## orthorhombic strontium lanthanum oxide (Sr2La2O5) (space group #64), Hf atom occupying a La lattice site, 1 in 8
SevenNet-l3i5 (machine-learned potential) results
substitution energy: 0.4 eV

## rhombohedral hafnium niobium oxide (HfNb3O6) (space group #148), La atom occupying a Hf lattice site, 1 in 4
SevenNet-l3i5 (machine-learned potential) results
substitution energy: 0.8 eV

## rhombohedral Sn2Ge2SeTe3 (space group #160), Li atom occupying a Ge lattice site (next to 3 Se and 3 Te), 1 in 8
mBEEF results
remark: doubtful: it includes the strain energy of another functional's geometry
substitution energy: -1.9 eV

## orthorhombic intermetallic Sr2MgAu3Al4 (space group #21), Pb atom occupying an Al lattice site (site 1 of 3), 1 in 12
HSE06 results
substitution energy: 0.8 eV